1. InGaZnO4 (P2/m), Ir on Ga's site, Ga and Zn ordered in rows, charge +3, spin 1/2, about Cs symmetry, nucleus: In with 6 O at 2.15 to 2.33 Å, 3.73 Å from the atom with the most spin: DD-PBE0 on HSE06 geometries (remark: the isotropic part lacks core polarization) Fermi contact hyperfine parameter a of ¹¹⁵In -7.80 MHz, b(¹¹⁵In) (A∥ = a + 2b) -0.15 MHz
2. bixbyite In2O3 (Ia-3), Zn on In's site next to a vacancy of In, charge -1, spin 1/2, on the In site with 6 O at a mean 2.18 Å and the In site with 6 O at a mean 2.19 Å, about C1 symmetry, nucleus: In with 5 O at 2.09 to 2.20 Å, 3.36 Å from the atom with the most spin: r2SCAN on HSE06 geometries (remark: the isotropic part lacks core polarization) Fermi contact hyperfine parameter a of ¹¹⁵In -34.7 MHz, b(¹¹⁵In) (A∥ = a + 2b) 1.31 MHz